Simulation summary

At the r2SCAN level, a Zn atom (bonded to 5 O; to 4 O without the defect; 3.53 Å from the defect) at interstitial H (charge -1; as a hydroxyl; nearest metals Zn at 2.5 Å, Ga at 2.6 Å, Zn at 2.6 Å, Zn at 2.6 Å and Zn at 2.6 Å) in amorphous Ga-Zn oxide (Ga:Zn = 1:1) (remark: such values missed their lab check; a learned potential made the glass; it may ionize in a larger cell; metals trap two of the electrons, and in HSE06 such forms are almost never as stable as charge +1; includes a lasting rearrangement of the glass) shows a C_Q(⁶⁷Zn) of 14.5 MHz and an electric field gradient asymmetry parameter of 0.85. At the HSE06 level, the C_N–V_N pair in sinoite (disilicon dinitride oxide) (charge +3, spin 1/2, about C1 symmetry, nucleus: N with 3 Si at 1.64 to 1.76 Å, 2.88 Å from the atom with the most spin) shows a smallest-magnitude principal value of the ¹⁴N hyperfine tensor of 4.30 MHz, a ¹⁴N A-tensor eigenvalue of intermediate magnitude of 4.44 MHz, a principal ¹⁴N hyperfine coupling constant of largest magnitude of 9.97 MHz and a core polarisation term of the ¹⁴N isotropic HFCC of -1.61 MHz. According to PBEsol on r2SCAN geometries, La on W's site in amorphous WN (mean over sites) (remark: not checked against measurements; a learned potential made the glass; only 2 sites gave a value; sites were chosen for an easy hop of the host's atom) has an energy gained on bringing a W vacancy from far away to a neighbouring site of 0.40 eV. According to r2SCAN, the C_P–S_P pair in zinc-blende indium(III) phosphide (charge 0, Cs symmetry, atom: the defect's C, with 4 In as neighbours) has an on-site force constant along the stiffest axis (all other atoms fixed) of 12.6 eV/Å², a self-force constant along the middle principal axis with the rest of the lattice frozen of 11.9 eV/Å² and a lowest eigenvalue of the single-atom Hessian (all other atoms frozen) of 10.9 eV/Å². According to CCSD(T)//ωB97X-D3(BJ), the electron-induced loss of a singly charged iodine cation from gas-phase GaBr2I leaving neutral GaBr2 and 2 free electrons (remark: not checked against measurements) has a thermochemical threshold at 0 K of 13.10 eV. At the RPBE level, NiSi (MnP-type), (110) twin boundary, Mn on Si site (0.68 nm² per solute atom) (remark: not checked against measurements; the fracture surfaces are metastable) shows a Rice-Wang embrittlement energy per solute atom, signed negative for embrittlers and positive for cohesion enhancers, solute at its lowest-energy site on either fracture surface of -0.09 eV. According to CCSD(T)//ωB97X-D3(BJ), the oxidative addition PtCl2(CO)(g) + CH4(g) → PtH(CH3)Cl2(CO)(g) (remark: the same calculation in ωB97M-V missed its lab check on transition metals' reaction enthalpies; a species has a lower, rearranged form) has a heat of reaction ΔH at 298 K of 27.2 kJ/mol. According to rev-vdW-DF2//r2SCAN+rVV10, the reaction [C6H5S]* + Hf(NMe2)4 → NMe2* + [C6H5S]Hf(NMe2)3 (Hf(NMe2)4 = tetrakis(dimethylamido)hafnium) at a full inhibitor layer of benzenethiol (bound by PhSH + OH* → C6H5S* + H2O; 4.2 per nm²) on amorphous HfO2 with 6.7 OH per 100 Å² of surface (in-plane cell area 1.19 nm²) (remark: not checked against measurements; one patch of a glass that a learned potential made) has an energy change of reaction from isolated reactants to adsorbed products of -0.60 eV and an energy of the separated products relative to the separated reactants of 0.08 eV.